BaMgAl3 (I-4m2) by DFT-r2SCAN -> imaginary part of the dielectric constant due to interband transitions at 0.5 eV 28, imaginary part of the dielectric constant due to interband transitions at 0.75 eV 31, imaginary part of the dielectric constant due to interband transitions at 1 eV 27, imaginary part of the dielectric constant due to interband transitions at 1.25 eV 24, imaginary part of the dielectric constant due to interband transitions at 1.5 eV 22, imaginary part of the dielectric constant due to interband transitions at 2 eV 24
Pr2BiO2 (I4/mmm) by DFT-r2SCAN -> imaginary part of the dielectric constant due to interband transitions at 0.5 eV 5.4, imaginary part of the dielectric constant due to interband transitions at 0.75 eV 1.3, imaginary part of the dielectric constant due to interband transitions at 1 eV 0.50, imaginary part of the dielectric constant due to interband transitions at 1.25 eV 0.25, imaginary part of the dielectric constant due to interband transitions at 1.5 eV 0.22, imaginary part of the dielectric constant due to interband transitions at 2 eV 0.13